Compound	Symmetry	Method	Result
PbUSn2S6	R3	r2SCAN+rVV10	⟨q_Bader⟩(Pb) 1.15 e; ⟨q_Bader⟩(U) 2.16 e; ⟨q_Bader⟩(Sn) 1.19 e; ⟨q_Bader⟩(S) -0.95 e
NbNi9Ge2	P4/mmm	r2SCAN meta-GGA	computed VBM–CBM gap 0.00 eV